formula	space group	method	remark	result
SrCu3S2O2	#38	HSE06	doubtful: it relaxed to a cell whose proportions differ from the given one's by over 8%	computed E_gap 0.00 eV
TiPtAu	P4/nmm	r2SCAN+SOC	-	V/N 16.1 Å³ per atom
Nb4TaCN4	#187	PET-OMat-S (machine-learned potential)	-	heat of formation -0.99 eV/atom
NbC	P-6m2	HSE06	-	DOS within ~0.2 eV of E_F 0.651 states/eV per atom; avg. Fermi velocity v_F 4.337 10⁵ m/s